First-principles data

When an interstitial Ir atom in 4H-SiC [P63mc, no. 186] (4H polytype, charge +1, atom: Ir with 3 C at 1.83 to 2.16 Å and 4 Si at 2.18 to 2.46 Å, part of the defect) is calculated with PBEsol ΔSCF on r2SCAN geometries (remark: such values missed their lab check, which had only other elements; the frozen core may make Ir's shifts too large), the core-level Ir 4f binding-energy shift (relative to Ir on Si's site at charge +1) is -0.82 eV.